Simulation summary

Formula & System & Method & Remark & Result \\
\hline
monoclinic Ga₂O₃ & gallium-magnesium pair (Gaᵢ–Mg_Ga), charge +2, on the Ga site with 4 O at 1.84 to 1.87 Å and the Ga site with 6 O at 1.94 to 2.07 Å, atom: O with 3 Ga at 1.88 to 2.03 Å and 1 Mg at 1.98 Å, 2.0 Å from the defect & PBEsol ΔSCF on r2SCAN geometries & such values missed their lab check & core-level O 1s binding-energy shift (relative to the same site in the perfect crystal) 0.71 eV; core-level O 1s binding-energy shift (relative to the mean over O's sites in the perfect crystal) 0.82 eV \\
amorphous In-Ga-Zn-O (In:Ga:Zn = 2:1:3) & O atom (neighbours Zn at 1.89 Å (which has 5 O), Ga at 1.92 Å (4 O), Zn at 1.97 Å (4 O), In at 2.45 Å (6 O); 3.93 Å from the defect) at an O vacancy (charge +2; the missing O was bonded to 2 In, 1 Ga and 1 Zn; nearest metals In at 2.2 Å, Ga at 2.3 Å, In at 2.3 Å, Zn at 2.9 Å and Zn at 3.4 Å) & LAK ΔSCF on r2SCAN geometries & not checked against measurements; a learned potential made the glass; includes a lasting rearrangement of the glass; without the cell's charged background, about 0.2 eV higher per unit of positive charge & core-level O 1s binding-energy shift (relative to its element's mean in the defect-free film) 0.21 eV \\
a-InGaZnO₄ & O atom (of a hydroxyl; neighbours Ga at 1.88 Å (which has 4 O), Zn at 2.28 Å (5 O), In at 2.31 Å (3 O); H at 1.021 Å; 1.02 Å from the defect) at interstitial H (charge -1; as a hydroxyl; nearest metals Ga at 2.3 Å, Ga at 2.5 Å, Zn at 2.8 Å, In at 2.9 Å and In at 3.0 Å) & LAK ΔSCF on r2SCAN geometries & a learned potential made the glass; it may ionize in a larger cell; metals trap two of the electrons, and in HSE06 such forms are almost never as stable as charge +1; includes a lasting rearrangement of the glass; without the cell's charged background, about 0.2 eV higher per unit of positive charge & core-level O 1s binding-energy shift (relative to its element's mean in the defect-free film) 1.16 eV \\
m-HfO₂(001)/a-SiO₂ heterostructure & O atom (bonded to 1 Si at 1.66 Å and 2 Hf at 2.16 to 2.35 Å; 3.1 Å from the defect's centre; 0.4 Å into the monoclinic HfO2 from the interface) at an O vacancy (charge +2; 1.8 Å into the monoclinic HfO2 from the interface) in a stack & HSE06 ΔSCF & atoms' shifts narrowly missed their lab check; one small model of the interface; atoms move off their sites & core-level O 1s binding-energy shift (relative to the mean line inside the monoclinic HfO2 without the defect) 1.54 eV \\
non-crystalline Ga-Zn oxide of metal composition Ga:Zn = 2:1 & O atom (neighbours Ga at 1.85 Å (which has 4 O), Ga at 1.90 Å (3 O), Ga at 1.90 Å (4 O); 2.47 Å from the defect) at an O vacancy holding one H (charge +1; as H on metal; the missing O was bonded to 3 Ga; nearest metals Ga at 1.8 Å, Ga at 2.0 Å, Ga at 2.3 Å, Ga at 3.3 Å and Zn at 3.4 Å) & LAK ΔSCF on r2SCAN geometries & not checked against measurements; a learned potential made the glass; without the cell's charged background, about 0.2 eV higher per unit of positive charge & core-level O 1s binding-energy shift (relative to its element's mean in the defect-free film) 1.19 eV \\
amorphous In-Ga-Zn oxide (In:Ga:Zn = 1:1:4) & O atom (neighbours Ga at 1.85 Å (which has 4 O), Zn at 1.99 Å (4 O), Zn at 2.06 Å (4 O), Zn at 2.40 Å (4 O); 2.82 Å from the defect) at an O vacancy (charge 0; the missing O was bonded to 2 Ga and 1 Zn; nearest metals Ga at 1.4 Å, Ga at 1.6 Å, Zn at 1.7 Å, Ga at 3.1 Å and Ga at 3.5 Å) & r2SCAN ΔSCF & not checked against measurements; a learned potential made the glass & core-level O 1s binding-energy shift (relative to its element's mean in the defect-free film) 0.01 eV \\
amorphous InGa₃Zn₂O₈ with an amorphous Al₂O₃ overlayer & O atom (bonded to 1 Al at 1.75 Å, 1 Ga at 1.85 Å and 1 Zn at 1.97 Å; 3.9 Å from the defect's centre; 0.2 Å into the amorphous InGa3Zn2O8 from the interface) at an O vacancy with added 2 H (charge +2; 0.9 Å into the amorphous InGa3Zn2O8 from the interface) in a stack & HSE06 ΔSCF & atoms' shifts narrowly missed their lab check; one small model of the interface; includes a wider rearrangement of the stack & core-level O 1s binding-energy shift (relative to the mean line inside the amorphous InGa3Zn2O8 without the defect) -0.17 eV \\
fluorinated wurtzite ZnO(10-10), with 11.9 F per nm² & O atom (in CHO2; bonded to C, and to 2 Zn of the surface) of reacted HCOOH (split into CHO2 (on Zn) and H (on O)), 0.75 nm⁻² coverage & PBEsol ΔSCF on r2SCAN+rVV10 geometries & not checked against measurements; the surface is metastable, as it has a lower form; other products may be lower & core-level O 1s binding-energy shift (relative to O bonded to C in gaseous HCOOH) -0.19 eV \\
amorphous In-Ga-Zn oxide (In:Ga:Zn = 4:1:1) & O atom (neighbours Ga at 1.88 Å (which has 4 O), In at 2.10 Å (5 O), In at 2.11 Å (4 O); 2.62 Å from the defect) at an O vacancy (charge 0; the missing O was bonded to 4 In; nearest metals In at 1.7 Å, In at 1.9 Å, In at 2.4 Å, In at 2.7 Å and In at 3.5 Å) & HSE06 ΔSCF on r2SCAN geometries & not checked against measurements; a learned potential made the glass & core-level O 1s binding-energy shift (relative to its element's mean in the defect-free film) 0.49 eV \\
amorphous In-Ga-Zn-O (In:Ga:Zn = 1:2:1) & O atom (neighbours Ga at 1.89 Å (which has 4 O), Zn at 1.97 Å (4 O), Zn at 2.06 Å (4 O), In at 2.15 Å (5 O)), melt-quench model no. 2, without defects & HSE06 ΔSCF on r2SCAN geometries & not checked against measurements; a learned potential made the glass & core-level O 1s binding-energy shift (relative to its element's mean in the defect-free film) 0.65 eV \\
bare Mo(110) & O atom (in C8H10O2Ru; bonded to C, and to 2 Mo of the surface; one of 2 alike) of the adsorbed product of the step Ru(dmbd)(CO)3 → Ru(dmbd)(CO)2* + CO* (dmbd = 2,3-dimethylbutadiene), coverage 0.89 per nm² & PBEsol ΔSCF on r2SCAN+rVV10 geometries & not checked against measurements; the product may have lower forms & core-level O 1s binding-energy shift (relative to O bonded to C in gaseous Ru(dmbd)(CO)3, after adding the adsorbate-free surface's work function) -2.97 eV \\
non-crystalline In-Zn oxide of metal composition In:Zn = 1:3 & O atom (of a hydroxyl; neighbours Zn at 1.97 Å (which has 4 O), Zn at 2.07 Å (4 O), Zn at 2.15 Å (4 O); H at 1.006 Å; 1.01 Å from the defect) at interstitial H (charge +1; as a hydroxyl; nearest metals Zn at 2.4 Å, Zn at 2.5 Å, Zn at 2.6 Å, In at 2.7 Å and Zn at 2.8 Å) & LAK ΔSCF on r2SCAN geometries & a learned potential made the glass; includes a lasting rearrangement of the glass; without the cell's charged background, about 0.2 eV higher per unit of positive charge & core-level O 1s binding-energy shift (relative to its element's mean in the defect-free film) 1.67 eV \\
clean Ru(0001) & O atom (bonded to 3 Ru of the surface) of the adsorbed product of the step RuO4 → RuO3* + O*, 0.99 nm⁻² coverage & r2SCAN ΔSCF on r2SCAN+rVV10 geometries & not checked against measurements; the product may have lower forms & core-level O 1s binding-energy shift (relative to O bonded to Ru in gaseous RuO4, after adding the adsorbate-free surface's work function) -3.99 eV; initial-state part of the O 1s shift (relative to O bonded to Ru in gaseous RuO4, after adding the adsorbate-free surface's work function) -0.65 eV; final-state (screening) part of the O 1s shift (relative to O bonded to Ru in gaseous RuO4, after adding the adsorbate-free surface's work function) -3.34 eV \\
amorphous In-Ga-Zn-O (In:Ga:Zn = 3:1:2) & O atom (neighbours Zn at 1.94 Å (which has 3 O), Zn at 1.97 Å (4 O), Zn at 1.99 Å (4 O), Zn at 2.00 Å (4 O); 3.18 Å from the defect) at an O vacancy (charge 0; the missing O was bonded to 1 In, 1 Ga and 2 Zn; nearest metals Ga at 1.8 Å, Zn at 1.9 Å, Zn at 2.4 Å, In at 2.5 Å and In at 3.4 Å) & r2SCAN ΔSCF & not checked against measurements; a learned potential made the glass & core-level O 1s binding-energy shift (relative to its element's mean in the defect-free film) 0.24 eV \\
amorphous In-Ga-Zn-O (In:Ga:Zn = 1:3:6) & O atom (neighbours Ga at 1.87 Å (which has 4 O), Ga at 1.88 Å (4 O), Zn at 2.07 Å (4 O); 3.44 Å from the defect) at interstitial H (charge -1; as H on metal; nearest metals Zn at 1.6 Å, Ga at 2.4 Å, Zn at 2.8 Å, Zn at 2.9 Å and Zn at 3.0 Å) & HSE06 ΔSCF on r2SCAN geometries & not checked against measurements; a learned potential made the glass; usually not the lowest form at this charge; without the cell's charged background, about 0.2 eV higher per unit of positive charge & core-level O 1s binding-energy shift (relative to its element's mean in the defect-free film) 0.42 eV \\
amorphous SiO₂ after drying, with 1.4 free OH/nm² and exposed, strained Si centers & O atom (in CO2; bonded to C, and to Si of the surface) of reacted CO2 (inserted into a surface Si-O bond), 0.69 nm⁻² coverage & HSE06 ΔSCF on r2SCAN+rVV10 geometries & not checked against measurements; one small patch, and a learned potential made the glass; the surface is metastable, as it has a lower form; other products may be lower & core-level O 1s binding-energy shift (relative to O bonded to C in gaseous CO2) -2.42 eV \\
non-crystalline In-Ga oxide of metal composition In:Ga = 3:1 & O atom (neighbours In at 2.12 Å (which has 5 O), In at 2.17 Å (6 O), In at 2.17 Å (5 O)), melt-quench model no. 3, without defects & LAK ΔSCF on r2SCAN geometries & not checked against measurements; a learned potential made the glass & core-level O 1s binding-energy shift (relative to its element's mean in the defect-free film) -0.04 eV \\
baddeleyite-type HfO₂ & iridium interstitial defect (Irᵢ), charge +1, atom: O with 1 Ir at 2.06 Å and 3 Hf at 2.11 to 2.24 Å, 2.1 Å from the defect & HSE06 ΔSCF on r2SCAN geometries & such values missed their lab check & core-level O 1s binding-energy shift (relative to the same site in the perfect crystal) 0.97 eV; core-level O 1s binding-energy shift (relative to the mean over O's sites in the perfect crystal) 0.71 eV \\
non-crystalline In-Zn oxide of metal composition In:Zn = 1:1 & O atom (neighbours Zn at 2.16 Å (which has 4 O), Zn at 2.27 Å (4 O), In at 2.30 Å (5 O), In at 2.35 Å (6 O), In at 2.40 Å (6 O)), melt-quench model no. 4, without defects & r2SCAN ΔSCF & not checked against measurements; a learned potential made the glass & core-level O 1s binding-energy shift (relative to its element's mean in the defect-free film) -0.21 eV \\
O-terminated TiN(111) (1 ML of O on the sites of the next N layer, with H on one third of the O atoms) & O atom (in OH; bonded to H, and to Ti of the surface; one of 2 alike) of reacted H2O2 (split into 2 × OH (on Ti)), 1.08 nm⁻² coverage & PBEsol ΔSCF on r2SCAN+rVV10 geometries & not checked against measurements; an idealized termination; other products may be lower & core-level O 1s binding-energy shift (relative to O bonded to H and O in gaseous H2O2, after adding the adsorbate-free surface's work function) -5.68 eV \\
(0001) face of hexagonal-phase La₂O₃ after hydroxylation, with OH at an areal density of 10.0 nm⁻² & O atom (in ClMoO2; bonded to Mo) of the adsorbed product of the step O-H* + MoO2Cl2 → O-MoO2Cl* + HCl, 0.83 nm⁻² coverage & HSE06 ΔSCF on r2SCAN+rVV10 geometries & not checked against measurements; one of several forms of this termination; the surface is metastable, as it has a lower form; the product may have lower forms; a little less sure, as it converged slowly & core-level O 1s binding-energy shift (relative to O bonded to Mo in gaseous MoO2Cl2) -3.81 eV \\
amorphous In-Ga-Zn-O (In:Ga:Zn = 1:4:1) & O atom (neighbours Ga at 1.81 Å (which has 4 O), Ga at 1.90 Å (3 O), Ga at 2.04 Å (5 O); 2.89 Å from the defect) at an O vacancy (charge 0; the missing O was bonded to 1 In and 2 Ga; nearest metals Ga at 1.3 Å, Ga at 1.6 Å, In at 2.2 Å, In at 3.4 Å and Ga at 3.4 Å) & HSE06 ΔSCF on r2SCAN geometries & not checked against measurements; a learned potential made the glass & core-level O 1s binding-energy shift (relative to its element's mean in the defect-free film) -0.06 eV \\
amorphous In-Ga-Zn-O (In:Ga:Zn = 10:1:1) & O atom (neighbours In at 2.04 Å (which has 4 O), In at 2.07 Å (5 O), In at 2.15 Å (5 O); 2.58 Å from the defect) at an O vacancy holding one H (charge +1; as H on metal; the missing O was bonded to 3 In; nearest metals In at 2.0 Å, In at 2.3 Å, In at 2.4 Å, In at 3.1 Å and In at 3.6 Å) & r2SCAN ΔSCF & not checked against measurements; a learned potential made the glass; without the cell's charged background, about 0.2 eV higher per unit of positive charge & core-level O 1s binding-energy shift (relative to its element's mean in the defect-free film) 0.47 eV \\
amorphous In-Ga oxide (In:Ga = 1:2) & O atom (neighbours Ga at 2.03 Å (which has 5 O), In at 2.08 Å (5 O), In at 2.11 Å (6 O), Ga at 2.12 Å (6 O)), defect-free, quenched sample 2 & LAK ΔSCF on r2SCAN geometries & not checked against measurements; a learned potential made the glass & core-level O 1s binding-energy shift (relative to its element's mean in the defect-free film) -0.64 eV \\